{"compound": "amorphous MoO3 with 4.1 OH per nm² (a model of molybdenum's native oxide)", "system": "H2O adsorbed on a full inhibitor layer of aniline (bound by aniline + OH* → C6H6N* + H2O; 2.7 per nm²), 1.46 nm² cell", "method": "r²SCAN+rVV10", "remark": "one patch of a glass that a learned potential made", "minimum O(molecule)–Mo(surface) distance [Å]": 2.44, "minimum H(molecule)–O(surface) distance [Å]": 1.96, "q_Bader of the adsorbed molecule [e]": 0.04}
{"compound": "clean (110) facet of Mo", "system": "MoO2Br2 adsorbed on a full inhibitor layer of bis(dimethylamino)dimethylsilane (bound by SiMe2(NMe2)2 → SiC6H17N2* + ½ H2; 2.0 per nm²), less one molecule per cell,, 1.54 nm² cell", "method": "r²SCAN+rVV10", "minimum O(molecule)–Mo(surface) distance [Å]": 2.07, "shortest Mo(molecule)–Mo(surface) distance [Å]": 2.34, "height of the precursor's Mo relative to the undisturbed layer's topmost non-H atom [Å]": -2.8, "q_Bader of the adsorbed molecule [e]": -2.44}